DFT results

Ti3VSi3Ge in Pm
functional: PET-OMAD-S (machine-learned potential)
formation energy from the elements: -0.5 eV/atom

Sn2CrBa2O8 in P4bm
functional: PBE+U
formation energy from the elements: -2.3 eV/atom

AlNbC2 in P4/mmm
functional: DFT (PBE)
formation energy from the elements: -0.1 eV/atom

ScSbTe3 in P3m1
functional: PET-OMAD-S+D3(BJ) (machine-learned potential)
formation energy from the elements: -0.4 eV/atom

In2Ni8CoLa in P4/mbm
functional: DFT (PBE)
formation energy from the elements: -0.2 eV/atom

GaCuAsBr in I2_12_12_1
functional: MACE-MPA-0 (machine-learned potential)
formation energy from the elements: -0.3 eV/atom

Ga3InSe2S2 in P3m1
functional: MACE-MPA-0+D3(BJ) (machine-learned potential)
formation energy from the elements: -0.6 eV/atom

HgZnSeTe in Pmm2
functional: DFT (PBEsol)
formation energy from the elements: -0.3 eV/atom

RuTi2TaSi4 in Pmmm
functional: DFT (PBE)
formation energy from the elements: -0.4 eV/atom

Ru4Nb3Ti in Cmmm
functional: DFT (PBE)
formation energy from the elements: -0.4 eV/atom

Al3Ag3Ni in Cm
functional: DFT (PBEsol)
formation energy from the elements: -0.2 eV/atom

Ni2Fe in I4/mmm
functional: LAK
remark: doubtful: it includes the strain energy of another functional's geometry
formation energy from the elements: 0.0 eV/atom

AlGa2Sc3N6 in Cm
functional: SevenNet-l3i5+D3(BJ) (machine-learned potential)
formation energy from the elements: -1.3 eV/atom

Ta3Si5Ge8 in Pmm2
functional: PW91
formation energy from the elements: 0.5 eV/atom

BiSbBr in Cm
functional: r²SCAN+D3(BJ)
remark: doubtful: it includes the strain energy of another functional's geometry
formation energy from the elements: -0.4 eV/atom

BiLaBa in I4/mmm
functional: LAK
remark: doubtful: it includes the strain energy of another functional's geometry
formation energy from the elements: -0.8 eV/atom

WTaCAl in R3m
functional: optB86b-vdW
remark: doubtful: it includes the strain energy of another functional's geometry
formation energy from the elements: -0.2 eV/atom

Ni3ISn2N in R3m
functional: DFT (PBEsol)
formation energy from the elements: 0.0 eV/atom

Nb2Fe2CaO9 in Cmc2_1
functional: PBE+U
formation energy from the elements: -2.6 eV/atom

Ti2N2O in Cmc21
functional: DFT (PBEsol)
formation energy from the elements: -1.9 eV/atom

In3Y2N5 in Immm
functional: DFT-LDA
remark: doubtful: it includes the strain energy of another functional's geometry
formation energy from the elements: -0.8 eV/atom

Zr2HfGeO8 in Amm2
functional: r2SCAN meta-GGA
formation energy from the elements: -3.1 eV/atom

TaHfC2 in R3m
functional: DFT (PBE)
formation energy from the elements: -0.2 eV/atom

ZrTi2HfO8 in Pmm2
functional: DFT (PBEsol)
formation energy from the elements: -3.4 eV/atom

TlI in Cmcm
functional: rSCAN
remark: doubtful: it includes the strain energy of another functional's geometry
formation energy from the elements: -0.9 eV/atom
observed: formation enthalpy = -123.8 kJ/mol, or -0.6416 eV/atom (298 K)

InAl3O6 in Pc
functional: SevenNet-0+D3(BJ) (machine-learned potential)
formation energy from the elements: -2.7 eV/atom

NiIrGe in P4/nmm
functional: DFT (PBE)
remark: doubtful: it includes the strain energy of another functional's geometry
formation energy from the elements: -0.1 eV/atom

AuLi3Br4 in I4/mmm
functional: PET-MAD-S 1.6 (machine-learned potential)
formation energy from the elements: -1.4 eV/atom

VHfW2S8 in Pmm2
functional: rSCAN
remark: doubtful: it includes the strain energy of another functional's geometry
formation energy from the elements: -1.0 eV/atom

PbHgAuP2 in Cm
functional: PET-OMat-S (machine-learned potential)
formation energy from the elements: 0.0 eV/atom

HfSSe in P3m1
functional: r²SCAN+rVV10
formation energy from the elements: -1.7 eV/atom

BaPbO2 in R-3m
functional: MACE-MPA-0 (machine-learned potential)
formation energy from the elements: -1.6 eV/atom